Computed values

We ran PET-OMat-S (machine-learned potential) on L11 PtCu (space group R$\bar{3}$m) and found that its ΔH$_f$ is -0.17 eV per atom.
We ran DFT (r2SCAN) on a neutral K vacancy (15-fold site) in K5Te3 (space group I4/m) (32-atom cell) and found that its net μ$_{spin}$ per cell is 0.992 μ_B and its largest single-site spin moment (m$_{max}$) is 0.116 μ_B.
We ran DFT (PBEsol) on ordered W$_{0.6}$Mo$_{0.4}$(0 1 0) (space group Fmmm) (slab thickness = 8.9 Å) (remark: doubtful) and found that its density of states N(E) averaged over approximately E$_F$ ± 0.2 eV is 0.843 states/eV per atom.
We ran MACE-MPA-0 (machine-learned potential) on a neutral gallium interstitial ($\mathrm{Ga_{i}}$) in ordered In$_{0.5}$Ga$_{0.5}$N (space group P$\bar{4}$m2) (32 atoms per supercell, pure elements as reference) and found that its ΔE$_f$ is 3.80 eV.
We ran DFT (PBE) on a bromine-on-tellurium substitution ($\mathrm{Br_{Te}}$) (next to 3 Pt) in PtPdTe$_4$ (space group P$\bar{3}$m1) (1 in every 16 substituted) (remark: doubtful: it includes the strain energy of another functional's geometry) and found that its substitution energy E$_{sub}$ is 0.39 eV.
We ran MACE-MPA-0 (machine-learned potential) on ordered Zn$_{0.5}$Cd$_{0.5}$Te(1 1 0) (space group I$\bar{4}$2d) (slab thickness = 4.5 Å) and found that its γ$_{surf}$ is 0.16 J/m².
We ran rev-vdW-DF2 on an atomically thin sheet of rhombohedral GeBiSbTe₄ (space group No. 160) (thickness of 2 layers) (remark: doubtful) and found that its CBM depth below vacuum is 4.43 eV.
We ran hybrid DFT (HSE06) on scandium tantalate (space group I$\bar{4}$m2) and found that its calculated band gap E$_g$ is 4.16 eV.
We ran DFT-LDA on a niobium-on-zirconium substitution ($\mathrm{Nb_{Zr}}$) in monoclinic zirconia (with 12.5% niobium) and found that its net μ$_{spin}$ per cell is 0.999 μ_B and its largest single-site spin moment (m$_{max}$) is 0.573 μ_B.
We ran PBE+D3(BJ) on a 2D sheet of VOClBr (space group Imm2) (2-layer slab) (remark: doubtful) and found that its work function Φ is 5.87 eV.
We ran rVV10 on Nb2CN (space group P4/mmm) (remark: doubtful: the cell and its end members may not have kept one structure) and found that its energy relative to the composition-weighted average of NbC and NbN in their Fm$\bar{3}$m forms is -8.612 meV atom⁻¹.
When a 2D sheet of MoSeTe (space group P$\bar{3}$m1) (1-layer-thick film) is calculated with rev-vdW-DF2 (remark: doubtful), the IP is 5.72 eV.
When a neutral vanadium vacancy ($\mathrm{Vac_{V}}$) in TaNbVN$_3$ (space group P3) (36 atoms per supercell, pure elements as reference) is calculated with DFT (PBEsol), the ΔE$_f$ is 4.57 eV.
We ran revTPSS on a 2D sheet of MgSn$_3$O$_4$ (space group Pmm2) (2-layer slab) and found that its calculated lowest direct band-gap energy E$_{dir}$ is 1.733 eV.
When ordered KCl$_{0.5}$Br$_{0.5}$(1 1 0) (space group P4/mmm) (slab thickness = 13.1 Å) is calculated with WC, the IP is 6.12 eV.
When ordered In$_{0.5}$Al$_{0.5}$N (space group P3m1) is calculated with DFT (r2SCAN), the calculated lowest direct band-gap energy E$_{dir}$ is 1.030 eV. Measurements on In0.5Al0.5N (alloy, wurtzite, P63mc) find an optical gap of 2.56 eV (film, sputtered on sapphire, degenerate n-type 10^20-10^21 cm-3, Burstein-Moss shifted).